Calculated properties

compound  space group  case  method  computed band gap [eV]
Rb2AsOF5  I4mm, No. 107  (110)-plane biaxial strain: -1%  DFT-LDA  3.36